| Crystal | Case | Theory | Polycrystalline P-wave velocity [km/s] | Transverse elastic wave velocity in the polycrystal [km/s] | Elastic Debye temperature θ_D [K] |
|---|---|---|---|---|---|
| L12 VIr3 | at 2 gigapascals | PET-OMAD-S (machine-learned potential) | 5.673 | 3.365 | 465.1 |